First-principles data

We ran transition-state theory on r²SCAN+rVV10 on the reaction BuSH → SBu* + H* (by S-H scission, opening one of the surface's Si-Si bonds; BuSH = butanethiol) on OH/H-terminated Si(100)-(2×1) (one of each per dimer, all OH on the same side of the dimer row) (in-plane cell area 1.18 nm², pressure of the gas 10 Pa) (remark: this method missed its lab check on sticking probabilities; with estimated vibrations) and found that its log10 of the first-order pre-exponential factor for reaction of the adsorbed species in s⁻¹ at 250 °C is 11.9 and its log k (base 10, k in s⁻¹) for the surface reaction from the adsorbed state at 250 °C is -3.4.
When a Ga atom (neighbours O at 1.80, 1.81 and 1.87 Å; nearest metal Ga at 2.67 Å; 1.4 Å from the defect) at an O vacancy (charge +1; the missing O was bonded to 2 Ga and 1 Zn; nearest metals Ga at 1.4 Å, Ga at 1.7 Å, Zn at 2.6 Å, Zn at 3.1 Å and Zn at 3.2 Å) in amorphous Ga-Zn oxide (Ga:Zn = 1:5) is calculated with HSE06 on r²SCAN geometries (remark: a learned potential made the glass; the structure isn't a minimum in HSE06; this form is never the stable one in HSE06), the s-orbital spin population in the atom's PAW sphere is 0.037 electrons, the p spin population ρ_p inside the atom's PAW sphere is 0.086 electrons and the d-orbital spin population in the atom's PAW sphere is 0.018 electrons.
We ran TASK on r²SCAN geometries on As-site-doped GaAs (F-43m) with 8.1×10²⁰ Te atoms per cm³ (3.7% of that sublattice) (without spin-orbit coupling, periodic arrangement of neutral dopant atoms, undoped bulk r2SCAN cell dimensions) (remark: not checked against measurements) and found that its doped-to-undoped band velocity ratio at the Fermi surface, corrected for supercell band folding is 1, its unfolded spectral weight at the Fermi level is 97 %, its Te band character at E_F is 2.8 % and its wavefunction weight of the undoped band on the replaced atom at k_F is 1.4 %.
When a neutral Al vacancy in CoAl (space group Pm-3m) (removed Al referred to the pure element) is calculated with r²SCAN (remark: not checked against measurements; run without spin, though r2SCAN would give the crystal moments), the defect formation enthalpy ΔH_f is 3.2 eV.
We ran RPBE//r²SCAN+rVV10 on the reaction La* + pyridine(g) → La(py)* (py = pyridine) at a top La atom (originally bonded to 9 F) on LaF3 (0001) (surface area of 1.33 nm² per cell) (remark: not checked against measurements) and found that its energy change on ligand uptake is -0.19 eV.
When a (001)-oriented ferroelectric BaTiO3 film (P4mm) sandwiched between short-circuited iridium-terminated IrAl(001) electrodes (17 cation planes thick, ending in TiO2, CsCl-type IrAl strained to fit the film, abrupt single-domain model, at the interface that the polarization points away from) is calculated with r²SCAN+rVV10 (remark: not checked against measurements; the electrode is strained by up to 6.2%), the height of the first electrode layer above the film's outermost cations is 2.12 Å, the buckling of the first electrode layer is 0.00 Å, the total Bader charge in the interface-side half of the electrode slab is 0.82 e/nm², the average net charge on the film's outermost oxygen atoms from Bader analysis is -1.17 e and the Δz_max of the film's O beyond its outermost cations is 0.04 Å.
We ran PBE0-D3(BJ)//ωB97X-D3(BJ) on gaseous GaBr (name: gallium monobromide) and found that its vertical ionization energy is 9.55 eV.
We ran r²SCAN with semicore states on an In atom (bonded to 5 O at 1.99 to 2.30 Å) in a-InGaZnO (In:Ga:Zn = 5:1:3) (pristine structure from quench run 3) (remark: such values missed their lab check, which had only other elements; a learned potential made the glass) and found that its ¹¹⁵In quadrupolar coupling constant C_Q is 161 MHz.
We ran HISS on a single oxygen vacancy flanked by 2 N that substitute for 2 O, near the interface of amorphous Al2O3 on amorphous InGaZnO4 (distance from interface 1 into the amorphous InGaZnO4: 6.4 Å) (remark: one site in one model; a metastable level in HSE06; the glass itself may hold the carrier; includes a wider rearrangement of the stack; the same calculation in HSE06 missed its lab check) and found that its +2/+1 trap level above the valence band edge of amorphous InGaZnO4 is 2.87 eV.
We ran r²SCAN-D4//ωB97X-D3(BJ) on gaseous BrCN (name: cyanogen bromide) (remark: not checked against measurements) and found that its electron affinity E(optimized neutral) − E(optimized anion) is 1.46 eV and its anion vertical detachment energy is 3.78 eV.
When a struck O lattice atom in O2 Si1 (α-quartz form, 0 K, 180-atom system, knock-on in the [0.45 0.55 -1 -0.62] direction of an atom with 2 bonded Si neighbours, aimed 48° away from one, initial line of flight missing the O site 4.5 Å ahead by 0.6 Å) is calculated with r²SCAN molecular dynamics, the maximum PKA displacement at a recoil energy of 11.9 eV is 1.86 Å, the maximum PKA displacement at a recoil energy of 14.3 eV is 2.08 Å, the maximum PKA displacement at a recoil energy of 17.2 eV is 2.43 Å, the maximum PKA displacement at a recoil energy of 20.6 eV is 3.53 Å, the maximum PKA displacement at a recoil energy of 22.6 eV is 5.10 Å and the maximum PKA displacement at a recoil energy of 24.8 eV is 5.01 Å.
We ran rev-vdW-DF2 on the reaction CH3N* → CH3* + N* on Co/Si-terminated CoSi(100) (remark: this method missed its lab check) and found that its transition-state energy relative to the adsorbed reactant is 1.57 eV.
We ran PBE0-D3(BJ) on the gas-phase reaction Mo(EtCp)2H2 → Mo(EtCp)H2 + EtCp (remark: not checked against measurements; a ground state's spin is unsure) and found that its bond dissociation enthalpy, ΔH_298 is 474.9 kJ/mol and its ΔS of reaction at T = 298 K and p = 1 bar is 268 J/(mol K).
We ran r²SCAN with HSE06 band edges on an In atom occupying a Ge lattice site (In_Ge) in tetragonal Ge1 Si3 (space group P-4m2, tetragonal) (ordered alloy, under the most favorable growth conditions for the defect, Δμ_In = 0 eV and Δμ_Ge = 0 eV relative to the elemental phases) (remark: not checked against measurements) and found that its charge-state 0 formation energy (E_F at the VB maximum) is 1.70 eV, its charge-state -1 formation energy (E_F at the VB maximum) is 1.74 eV and its formation energy (E_F = E_g/2) is 1.27 eV.
When the F–vacancy complex (F_O–V_O) in monoclinic Hf1 O4 Zr1 (space group Pc, monoclinic) (polar orthorhombic phase, Hf and Zr in alternate (001) planes, charge 0, spin 1/2, on the O site with 2 Hf and 1 Zr at a mean 2.11 Å and the O site with 2 Hf and 2 Zr at a mean 2.19 Å, about C1 symmetry, nucleus: O with 2 Hf at 2.03 to 2.13 Å and 1 Zr at 2.17 Å, 5.0 Å from the atom with the most spin) is calculated with r²SCAN on HSE06 geometries, the e²qQ/h for ¹⁷O is 1.46 MHz and the spin density integrated over the atom's Voronoi cell is 0.007 electrons.
We ran ωB97X-D3(BJ) on gaseous TiEtCl3⁻ (doublet, anion of: trichloro(ethyl)titanium) and found that its ∠(Cl–Ti–Cl)_max is 117 degrees.
We ran r²SCAN on Si on La's site in hexagonal La2O3 (space group P-3m1) (charge -1) (remark: such values missed their lab check) and found that its initial-state chemical shift of the O 1s binding energy with respect to the defect-free host, averaged over 2 atoms located 1.7 Å from the center of the defect is 0.36 eV, its initial-state O 1s BE shift vs. pristine bulk (one atom, 1.8 Å from defect center) is 0.59 eV, its initial-state O 1s BE shift vs. pristine bulk (one atom, 3.4 Å from defect center) is -0.41 eV, its initial-state O 1s core-level binding energy shift relative to pristine bulk for an atom 3.5 Å from the defect center (3rd highest value among 3 inequivalent site types at that distance) is -0.48 eV, its O 1s BE(defective) − BE(pristine), initial state only, single atom, 2nd highest value of 3 kinds of site at 3.5 Å from the defect centre is -0.41 eV and its initial-state ΔE_B(O 1s), defective minus perfect crystal, for a single atom 3.5 Å from the defect centre (highest signed value of 3 site types there) is -0.14 eV.
When gaseous C2H5Cl⁺ (doublet, cation of: chloroethane) is calculated with ωB97X-D3(BJ), the minimum bond length d_min(C–H) is 1.087 Å, the maximum C–H bond length is 1.098 Å, the internuclear separation R(C–C) is 1.614 Å and the distance between bonded carbon and chlorine atoms is 1.718 Å.
We ran harmonic transition-state theory on rev-vdW-DF2 on the reaction cyclo[CH2CH2CH2CHCHCH]* → chd* + H* on Al-terminated RuAl(100) (chd: 1,3-cyclohexadiene) (remark: this method missed its lab check on barriers) and found that its base-10 logarithm of the forward reaction rate constant in s⁻¹ at 200 °C is 1.6, its base-10 logarithm of the forward reaction rate constant in s⁻¹ at 300 °C is 3.6, its base-10 logarithm of the forward reaction rate constant in s⁻¹ at 400 °C is 4.9 and its base-10 logarithm of the per-site reverse rate constant in s⁻¹ at 300 °C and unit coverages is 3.9.
When Sn at the Σ = 9 (114)[1-10] symmetric tilt grain boundary in bcc Mo (Mo-site substitution, solute areal density 1.19 nm⁻²) is calculated with LAK + Landauer transport (remark: the same calculation in r2SCAN missed its lab check on pure metals' clean boundaries; may not be converged), the segregation-induced change in GB specific resistance is 0.002 fΩ m², the AR is 0.961 fΩ m², the average probability of electron reflection is 53.2 % and the Landauer–Büttiker conductance per unit area is 0.5540 ×10¹⁵ S/m².
When initially clean TiN(100) after adsorption of 8.4 O atoms per nm² (surface area of 0.71 nm² per cell) is calculated with r²SCAN+rVV10 (remark: a rebuilt layer, which a real surface needn't reach; from a provisional projection; the slab may be too thin), the average ICOHP of uncleaved titanium–nitrogen back bonds before the surface is modified (raised surface Ti with 4 added O attached) is -3.41 eV and the ⟨ICOHP⟩ of intact Ti–N back bonds after modification (lifted surface Ti carrying 4 added O) is -5.22 eV.
When an ordered monolayer of the thiol C2H6S (R-SH → RS* + ½ H2, R = ethyl) on bare Ta(110) is calculated with rev-vdW-DF2 (remark: not checked against measurements; a small difference, which magnifies errors), the energy change per molecule added on taking the packing density from 3.72 to 4.35 per nm² (negative if energy is released) is -2.3 eV and the energy change per molecule added on taking the packing density from 4.35 to 5.21 per nm² (negative if energy is released) is -2.1 eV.
We ran PBEsol on t-phase (P42/nmc) Hf0.5Zr0.5O2 with Sc dopants on 6.25% of cation sites and both compensating (1.56%) and uncompensated (3.12%) vacancies on the O sublattice (zero stress, one Hf15Zr15Sc2O61 special quasirandom structure (SQS)) (remark: the same calculation in r2SCAN+rVV10 missed its lab check; the tetragonal cell is distorted, and is tetragonal only on average) and found that its mean strain-clamped static permittivity, electronic plus ionic is 42.6, its lowest eigenvalue of the clamped static dielectric tensor is 21.1, its ε_2^S (static, ε_1^S ≤ ε_2^S ≤ ε_3^S, principal values) is 50.2 and its largest principal static dielectric constant at fixed strain is 56.5.
We ran LAK on monoclinic Ir1 Te2 (space group C2, monoclinic) (at the r2SCAN equilibrium geometry, lattice constants ordered b < a < c) (remark: without dispersion, so weakly bound layers or chains may lie too far apart) and found that its average Fermi velocity is 5.83 ×10⁵ m/s.